V₈Ir (No. 139), (100) surface plane, d_slab = 17.8 Å | DFT (r2SCAN) | surface energy: 3.12 J/m2
scheelite-type CaMoO4 (I41/a), Se substituting for O, 1 in 16 | DFT-PBEsol | substitutional energy: 4.46 eV
TiNiAl₂ (No. 156), (11-20) surface plane, d_slab = 7.0 Å | hybrid DFT (HSE06) | theoretical bandgap energy: 0.00 eV
RuSn₂ (No. 140), Fe_Ru defect, 1 in every 8 substituted | DFT-PBEsol | a-axis lattice constant: 6.409 angstrom | c lattice constant: 5.604 angstrom | average distance from the impurity site to the 10 nearest atoms: 2.775 angstrom | relative change in volume per atom: -0.264 %
MgTaGe, (001) film, about 14 Å thick (on the ordered crystal's own axes), with Cd for the outermost Mg | PBEsol+SOC | D(E) averaged from about 0.2 eV below to about 0.2 eV above EF: 0.577 states/eV per atom
CaMg3Zn8 (Cm), Cd substituting for Mg (next to 3 Ca, 1 Mg and 12 Zn), 1 in 9 | DFT-PBEsol | D(E) averaged from about 0.4 eV below to about 0.4 eV above EF: 0.305 states/eV per atom
Co₂AlSi (No. 225), Si_Co⁰ defect, 32-atom supercell, referenced to the pure elements | DFT-PBEsol | defect formation enthalpy ΔHf: 2.97 eV
Hf6FeCo2N6 (Fmmm) | DFT-PBEsol | D(E) averaged from about 0.4 eV below to about 0.4 eV above EF: 0.374 states/eV per atom | spin polarization near the Fermi level: -8.36 % | highest spin magnetic moment among all atomic sites: 0.561 μB | formation energy referenced to the I4/mmm phases of Hf₂CoN₂ and Hf₂FeN₂: 0.141 meV per atom
Ni3Te2Se4 (C2/m), (010) surface, 3.7 Å film | r2SCAN+rVV10 (remark: doubtful: it includes the strain energy of another functional's geometry) | surface energy: 0.65 J/m2
BaNb4O6 (P4/mmm), Sr substituting for Ba, 1 in 4 | DFT-PBEsol | substitutional energy: 0.32 eV
UFe₂B₆ (No. 71), Bᵢ⁰ defect, supercell size: 27 atoms | DFT-PBEsol | greatest distance moved by any host atom: 0.509 angstrom
Pd₂InAl, (110)-oriented film, about 9 Å thick, with zinc in place of the outermost aluminum | hybrid DFT (HSE06) (remark: doubtful) | D(E) averaged from about 0.2 eV below to about 0.2 eV above EF: 0.322 states/eV per atom